Computed values

formula	space group	theory	result
(C6H8N4)Cl2	C2/m	r2SCAN+rVV10	conduction-band density-of-states effective mass 2.3 m_0; conduction band effective density of states N$_c$ at 300 K 9e+19 cm⁻³; CB1–CB2 separation 2.49 eV; hole mass 5.8 m_0; hole density-of-states effective mass 11 m_0; effective density of states in the valence band at 300 K 9.1e+20 cm⁻³
CsAlBP$_2$O$_8$(OH)	P2$_1$/c, No. 14	r²SCAN	conduction-band density-of-states effective mass 0.64 m_0; conduction band effective density of states N$_c$ at 300 K 1.3e+19 cm⁻³; CB1–CB2 separation 0.77 eV; hole mass 11 m_0; hole density-of-states effective mass 15 m_0; effective density of states in the valence band at 300 K 1.5e+21 cm⁻³
AgMnS$_2$	P$\bar{1}$, No. 2	r²SCAN	conduction-band density-of-states effective mass 0.80 m_0; conduction band effective density of states N$_c$ at 300 K 1.8e+19 cm⁻³; splitting between the lowest CB and the next like-spin CB 1.56 eV; hole mass 0.76 m_0; hole density-of-states effective mass 1.3 m_0; effective density of states in the valence band at 300 K 3.8e+19 cm⁻³
Te2Se	R3m	r2SCAN+rVV10	conduction-band density-of-states effective mass 0.58 m_0; conduction band effective density of states N$_c$ at 300 K 1.1e+19 cm⁻³; CB1–CB2 separation 0.51 eV; hole mass 0.41 m_0; hole density-of-states effective mass 2.3 m_0; effective density of states in the valence band at 300 K 8.7e+19 cm⁻³
LiCu$_2$BP$_2$O$_8$(OH)$_2$	C2/c, No. 15	r²SCAN	conduction-band density-of-states effective mass 8.3 m_0; conduction band effective density of states N$_c$ at 300 K 6e+20 cm⁻³; splitting between the lowest CB and the next like-spin CB 0.00 eV; spin splitting between the conduction band edges 3.45 eV; hole mass 5.6 m_0; hole density-of-states effective mass 3.6 m_0
Ba$_6$N$_2$Te$_3$	R$\bar{3}$c, No. 167	r2SCAN+rVV10	conduction-band density-of-states effective mass 2.6 m_0; conduction band effective density of states N$_c$ at 300 K 1e+20 cm⁻³; CB1–CB2 separation 0.00 eV; hole mass 1.9 m_0; hole density-of-states effective mass 2.7 m_0; effective density of states in the valence band at 300 K 1.1e+20 cm⁻³
CuInTeS	I2$_1$2$_1$2$_1$, No. 24	r2SCAN+rVV10	conduction-band density-of-states effective mass 0.058 m_0; conduction band effective density of states N$_c$ at 300 K 3.5e+17 cm⁻³; CB1–CB2 separation 1.36 eV; hole mass 0.68 m_0; hole density-of-states effective mass 1.0 m_0; effective density of states in the valence band at 300 K 2.6e+19 cm⁻³
Cs$_2$KTlCl$_4$	P2/m, No. 10	r2SCAN+rVV10	conduction-band density-of-states effective mass 0.72 m_0; conduction band effective density of states N$_c$ at 300 K 1.5e+19 cm⁻³; CB1–CB2 separation 0.79 eV; hole mass 2.2 m_0; hole density-of-states effective mass 2.4 m_0; effective density of states in the valence band at 300 K 9.1e+19 cm⁻³
Na$_2$SnO$_3$	C2/c, No. 15	r²SCAN	conduction-band density-of-states effective mass 0.35 m_0; conduction band effective density of states N$_c$ at 300 K 5.2e+18 cm⁻³; CB1–CB2 separation 1.20 eV; hole mass 14 m_0; hole density-of-states effective mass 26 m_0; effective density of states in the valence band at 300 K 3.3e+21 cm⁻³
Rb$_5$CmO$_4$	Pmmn, No. 59	r2SCAN+rVV10	conduction-band density-of-states effective mass 0.47 m_0; conduction band effective density of states N$_c$ at 300 K 8.1e+18 cm⁻³; splitting between the lowest CB and the next like-spin CB 1.47 eV; hole mass 15 m_0; hole density-of-states effective mass 10 m_0; effective density of states in the valence band at 300 K 8.1e+20 cm⁻³
C9H12N2O3	P-1	r2SCAN+rVV10	conduction-band density-of-states effective mass 8.5 m_0; conduction band effective density of states N$_c$ at 300 K 6.2e+20 cm⁻³; CB1–CB2 separation 0.01 eV; hole mass 6.4 m_0; hole density-of-states effective mass 11 m_0; effective density of states in the valence band at 300 K 8.9e+20 cm⁻³
CuMgF4	I4/mcm	r²SCAN	conduction-band density-of-states effective mass 47 m_0; conduction band effective density of states N$_c$ at 300 K 8.1e+21 cm⁻³; splitting between the lowest CB and the next like-spin CB 0.00 eV; hole mass 22 m_0; hole density-of-states effective mass 14 m_0; effective density of states in the valence band at 300 K 1.3e+21 cm⁻³
C$_{10}$H$_{10}$N$_5$O$_6$V	P$\bar{1}$, No. 2	r2SCAN+rVV10	conduction-band density-of-states effective mass 6.9 m_0; conduction band effective density of states N$_c$ at 300 K 4.5e+20 cm⁻³; CB1–CB2 separation 0.01 eV; hole mass 6.0 m_0; hole density-of-states effective mass 6.1 m_0; effective density of states in the valence band at 300 K 3.8e+20 cm⁻³
double perovskite Ba2ScNbO6	Fm-3m	r²SCAN	conduction-band density-of-states effective mass 3.1 m_0; conduction band effective density of states N$_c$ at 300 K 1.4e+20 cm⁻³; CB1–CB2 separation 0.00 eV; hole mass 2.1 m_0; hole density-of-states effective mass 7.0 m_0; effective density of states in the valence band at 300 K 4.6e+20 cm⁻³
LaZrF$_7$	P2$_1$, No. 4	r²SCAN	conduction-band density-of-states effective mass 8.4 m_0; conduction band effective density of states N$_c$ at 300 K 6.1e+20 cm⁻³; CB1–CB2 separation 0.00 eV; hole mass 22 m_0; hole density-of-states effective mass 16 m_0; effective density of states in the valence band at 300 K 1.6e+21 cm⁻³
RbLi2F3	I4/mmm	r²SCAN	conduction-band density-of-states effective mass 0.58 m_0; conduction band effective density of states N$_c$ at 300 K 1.1e+19 cm⁻³; CB1–CB2 separation 1.60 eV; hole mass 2.5 m_0; hole density-of-states effective mass 14 m_0; effective density of states in the valence band at 300 K 1.3e+21 cm⁻³
AgBiO(SeO$_4$)	C2/c, No. 15	r²SCAN	conduction-band density-of-states effective mass 0.76 m_0; conduction band effective density of states N$_c$ at 300 K 1.7e+19 cm⁻³; CB1–CB2 separation 0.78 eV; hole mass 0.62 m_0; hole density-of-states effective mass 2.9 m_0; effective density of states in the valence band at 300 K 1.2e+20 cm⁻³
SrAgBiF$_6$	P4$_2$nm, No. 102	r²SCAN	conduction-band density-of-states effective mass 6.0 m_0; conduction band effective density of states N$_c$ at 300 K 3.7e+20 cm⁻³; CB1–CB2 separation 0.00 eV; hole mass 14 m_0; hole density-of-states effective mass 15 m_0; effective density of states in the valence band at 300 K 1.4e+21 cm⁻³
CuV$_2$Te$_2$O$_{10}$	P$\bar{1}$, No. 2	r²SCAN	conduction-band density-of-states effective mass 9.9 m_0; conduction band effective density of states N$_c$ at 300 K 7.8e+20 cm⁻³; splitting between the lowest CB and the next like-spin CB 0.70 eV; hole mass 13 m_0; hole density-of-states effective mass 8.6 m_0; effective density of states in the valence band at 300 K 6.3e+20 cm⁻³
RbKTe	F$\bar{4}$3m, No. 216	r2SCAN+rVV10	conduction-band density-of-states effective mass 0.31 m_0; conduction band effective density of states N$_c$ at 300 K 4.4e+18 cm⁻³; CB1–CB2 separation 2.60 eV; hole mass 16 m_0; hole density-of-states effective mass 32 m_0; effective density of states in the valence band at 300 K 4.6e+21 cm⁻³
Sr$_2$TaN$_3$	Cmcm, No. 63	r²SCAN	conduction-band density-of-states effective mass 0.62 m_0; conduction band effective density of states N$_c$ at 300 K 1.2e+19 cm⁻³; CB1–CB2 separation 1.10 eV; hole mass 0.72 m_0; hole density-of-states effective mass 1.5 m_0; effective density of states in the valence band at 300 K 4.4e+19 cm⁻³
Li4BiInO6	C2	r²SCAN	conduction-band density-of-states effective mass 0.52 m_0; conduction band effective density of states N$_c$ at 300 K 9.3e+18 cm⁻³; CB1–CB2 separation 3.78 eV; hole mass 2.8 m_0; hole density-of-states effective mass 6.6 m_0; effective density of states in the valence band at 300 K 4.3e+20 cm⁻³
Sn$_2$GeS$_4$	Cm, No. 8	r2SCAN+rVV10	conduction-band density-of-states effective mass 1.2 m_0; conduction band effective density of states N$_c$ at 300 K 3.3e+19 cm⁻³; CB1–CB2 separation 0.49 eV; hole mass 0.27 m_0; hole density-of-states effective mass 0.41 m_0; effective density of states in the valence band at 300 K 6.5e+18 cm⁻³
C$_{15}$H$_{17}$Cl$_2$NO	Cc, No. 9	r2SCAN+rVV10	conduction-band density-of-states effective mass 2.1 m_0; conduction band effective density of states N$_c$ at 300 K 7.5e+19 cm⁻³; CB1–CB2 separation 0.29 eV; hole mass 24 m_0; hole density-of-states effective mass 12 m_0; effective density of states in the valence band at 300 K 1.1e+21 cm⁻³